M'-HoTaO4
functional: r²SCAN
cell volume per atom: 12.1 Å3/atom